{"compound": "alpha-quartz O2Si", "system": "Mg–Sn complex (Mg_Si–Sn_Si), net spin 1 μB at charge -1 and 0 μB at charge -2, in a metastable form at charge -2", "method": "HSE06", "remark": "such barriers missed their lab check, and real ones can be far lower", "classical electron trapping barrier from configuration-coordinate potential energy curves, defect charge -1 before capture [eV]": 0.94, "activation barrier for capture of an electron at charge -1, Marcus model [eV]": 1.66}